First-principles data

TeSeO4 (Pmc21, no. 26) was studied in r2SCAN+rVV10, where its magnetic moment equals 0.00 μB/atom.
Within r²SCAN, BaGa2GeTe5 (P-1, no. 2) is found to have a calculated band gap of 0.41 eV.
Li2Lu3HfTa2O11N (P1) was studied in an optimally tuned hybrid (PBE-based, with a spin-orbit correction), where its calculated excess of the least direct gap over the band gap, by the optimally tuned hybrid equals 0.00 eV.
Experimentally, ZrF4 (C2/c) has a density of 4.5 g/cm³ and a cohesive energy of 5.85 eV per atom (heats of formation). Within r2SCAN+rVV10, ZrF4 (P-1, no. 2) (without spin polarization) is found to have a density of 4.01 g/cm³ and a cohesive energy of 5.89 eV/atom.
Within HSE06, AlV2O4 (I41md, no. 109) is found to have a calculated least direct gap of 1.54 eV, a density of 4.58 g/cm³ and an energy above competing phases of -44 meV/atom.
Zn2HfO4 (Cc, no. 9) was studied in r²SCAN, where its volume equals 12.1 Å³/atom.
Within r2SCAN+rVV10, MoPNSe3 (C2/m, no. 12) is found to have a formation energy of -0.45 eV/atom.
Within r²SCAN, Ga5Ge2 (P21/c) is found to have a formation energy of 0.02 eV/atom.
Li2CuAsS4 (I-4) was studied in r²SCAN, where its formation energy equals -0.73 eV/atom.
Within r2SCAN+U, Cu3MgSi4O12 (P-1, no. 2) (remark: the magnetic order is undecided) is found to have a magnetic moment of 0.05 μB/atom.
When GeS2 (orthorhombic, Fdd2) is measured, the density is 2.94 g/cm³ (287 K). When GeS2 (phase not stated) is measured, the cohesive energy is 3.63 eV per atom (heats of formation). Within r2SCAN+rVV10, GeS2 (Pca21, no. 29) is found to have a density of 3.25 g/cm³ and a cohesive energy of 3.48 eV/atom.
When FeAl3 (C2/m) is measured, the density is 3.896 g/cm³. FeAl3 (P4/mmm, no. 123) was studied in r²SCAN, where its density equals 4.17 g/cm³, its energy above competing phases equals 117 meV/atom, its cohesive energy equals 3.97 eV/atom and its states at Fermi level equals 0.18 per eV per atom.
Within r2SCAN+rVV10, ZrO(CO3) (Pnma, no. 62) is found to have a calculated band gap of 3.87 eV.
Within HSE06, MgVSiO4 (Imma, no. 74) is found to have a calculated band gap of 3.91 eV.
copper metaborate CuB2O4 was studied in r2SCAN+U (remark: not an altermagnet, but too close in energy to one to be ranked), where its spin polarisation of a current along its best direction equals 0.00 %, its largest altermagnetic splitting equals 0.00 eV and its mean altermagnetic splitting equals 0.000 eV.
Within r2SCAN+U, MnTa2O6 (P42/mnm, no. 136) is found to have a magnetic moment of 0.00 μB/atom.
Within r²SCAN, SrSiF6·2H2O (C2/m, no. 12) is found to have a magnetic moment of 0.00 μB/atom.
Ag2ScSbO5 (C2, no. 5) was studied in r2SCAN+rVV10, where its volume equals 14.9 Å³/atom.
Within r2SCANh, LaMoN3 (Pna21, no. 33) is found to have a magnetic moment of 0.00 μB/atom.
V3AlBi (Pm, no. 6) was studied in r2SCAN+rVV10, where its calculated band gap equals 0.00 eV.
As measured, Al2O3 (corundum, R-3c) has a formation enthalpy of -1670 kJ/mol, or -3.462 eV/atom (293 K). Within r2SCAN+rVV10, θ-Al2O3 (C2/m, no. 12) (without spin polarization) is found to have a formation energy of -3.34 eV/atom.
the Y2NiBC2 (001) surface (P4/nmm, no. 129) (without spin polarization) was studied in r²SCAN, where its work function equals 3.78 eV.
CsRuClO6 (C2, no. 5) was studied in r²SCAN, where its magnetic moment equals 0.00 μB/atom.
Within r²SCAN, V2TcCo3Si2 (Pn-3m, no. 224) is found to have a largest atomic moment of 1.13 μB, a magnetisation of 0.50 T, a size of the spin polarisation at Fermi level of 99 % and a lead of parallel spins over the best other order of 55 meV per magnetic atom.